At the DFT-r2SCAN level, Al3PSb2 (space group P3m1) (+0.8% uniaxial strain along [0001]) (remark: without LO-TO splitting) shows a highest Γ-point phonon frequency of 433 cm-1.